Q: What does GGA-PBEsol give for the band of the torsion of OH bonded to Si (mixed with the bend of OH bonded to Hf; the lower in wavenumber of 2 such; one mode per cell) at the reacting site after the step Hf-O-H* + InMe3 → Hf-O-InMe2* + CH4 (earlier: HfCl4 binds at O-H and loses Cl as HCl, then H2O replaces the grafted group's Cl with OH, releasing HCl (three times)) on hydroxylated (101) face of α-cristobalite SiO2 with 4.9 OH nm⁻² present as single silanols (1.6 nm² per periodic cell) (remark: not checked against measurements; noisy force constants; the product may have lower forms; rough, from few k-points)?
A: The IR intensity per cell summed over both in-plane directions is 150 km/mol.